{"compound": "In3Ga2AsSb4", "space_group": "R3m", "system": "-1.6% biaxial strain in the (0001) plane", "method": "PBEsol", "volume [Å³ per atom]": 30}